Calculated properties

TM run on Ti4C5 (I4/m) finished: heat of formation = -0.08 eV per atom
hybrid DFT (HSE06) run on NaGaO2 (R-3m), +1% biaxial strain in the (0001) plane finished: min. optical phonon freq. at Γ (imag. as negative) = 167.6 cm^-1
DFT (PBEsol) run on SnPb3Te4 (C2/m) finished: min. optical phonon freq. at Γ (imag. as negative) = 38.32 cm^-1, κ_l,avg (300 K) = 1.757 W/(m·K), isotropic average of the lattice thermal conductivity tensor at 300 K in the absence of isotopic disorder = 1.763 W/(m·K)
r²SCAN+rVV10 run on chi-Co3W, +3% biaxial strain in the (10-10) plane finished: DOS within ~0.2 eV of E_F = 0.531 states/eV per atom, spin polarization around the Fermi energy = 3.91 %, maximum spin magnetic moment on a single atom = 1.000 μ_B
MACE-MPA-0 (machine-learned potential) run on La2Ni2O3N (Fmmm) finished: min. optical phonon freq. at Γ (imag. as negative) = -109.7 cm^-1
r²SCAN+D3(BJ) run on fluorite-type strontium chloride, -2.4% uniaxial strain along [110] finished: min. optical phonon freq. at Γ (imag. as negative) = 138.5 cm^-1
HSE12s run on AgCu (I41/amd) finished: min. optical phonon freq. at Γ (imag. as negative) = 107.3 cm^-1
DFT (PBEsol) run on CuIr2 (I4/mmm) finished: mean ρ_0 × λ over crystal directions = 6.922 10⁻¹⁶ Ω m², basal-plane ρλ = 6.865 10⁻¹⁶ Ω m², ρ_0λ along c = 7.039 10⁻¹⁶ Ω m², Poisson's ratio ν_H in the Hill approximation = 0.288, longitudinal sound speed in the polycrystalline material = 4.966 km/s, S-wave velocity of the polycrystalline material = 2.709 km/s
DFT (PBEsol) run on LuLaMgSiO6 (R3) (remark: doubtful: two programs disagree under PBEsol) finished: polycrystalline shear modulus in the Voigt-Reuss-Hill approximation = 95.19 GPa, isotropic Young's modulus in the Voigt–Reuss–Hill (VRH) scheme = 239.0 GPa, Poisson's ratio ν_H in the Hill approximation = 0.255, longitudinal sound speed in the polycrystalline material = 6.330 km/s, S-wave velocity of the polycrystalline material = 3.628 km/s, θ_D from elastic constants = 546.0 K
GW (G₀W₀@r²SCAN) run on Ga3AlRb4Si2Ge2 (Imm2) finished: calculated electronic band gap = 0.24 eV
DFT (r2SCAN) run on LaCu2InO4 (P-3m1), +1.5% biaxial strain in the (0001) plane (remark: without LO-TO splitting) finished: highest phonon wavenumber at q = 0 (without LO–TO splitting) = 707 cm^-1
DFT (PBEsol) run on Gd5In (P4/mmm) finished: B_0 = 40 GPa
WC run on AuInSTe (Cc) (remark: doubtful: it includes the strain energy of another functional's geometry) finished: heat of formation = -0.23 eV per atom
DFT (r2SCAN) run on Zn2MgS3 (I-4m2), at 2 GPa finished: calculated smallest direct gap = 3.183 eV
HSE06+D3(BJ) run on AgHSe (Aem2) (remark: doubtful: it relaxed to a cell whose proportions differ from the given one's by over 8%) finished: conduction-band effective mass = 0.32 m_0
DFT (r2SCAN) run on Ga4PSb3 (P3m1) finished: average volume per atom = 26.6 Å³ per atom